First-principles data

r²SCAN+rVV10 run on α-cristobalite SiO2(101) with 4.9 single silanols per nm², band of the antisymmetric Mo-Cl stretch of Cl bonded to Mo (one mode per cell) at the reacting site after the step O-H* + MoCl5 → O-MoCl4* + HCl, 1.6 nm² cell (remark: the product may have lower forms) finished: mean bond distance of the stretching bonds = 2.246 Å, longitudinal Cartesian force constant between the bonded atoms = 14.7 eV/Å²